First-principles data

Calculations on trigonal AgBr6CeTl [P-31c, trigonal] with r²SCAN+rVV10 yield an occupation n_6s per Tl atom of 1.9, a mean energy of the filled thallium 6s states measured from the valence band edge of -3.69 eV, an occupation n_6p per Tl atom of 0.8, an occupation n_4d per Ag atom of 9.9, a mean energy of the filled silver 4d states measured from the valence band edge of -2.26 eV and an occupation n_5d per Ce atom of 2.0.